Computed values

According to PBEsol, a neutral interstitial hydrogen atom in Al$_9$TaTi$_2$ [Fmmm] (36-atom simulation cell) has a D(E) averaged from about 0.4 eV below to about 0.4 eV above E$_F$ of 0.319 states/eV per atom.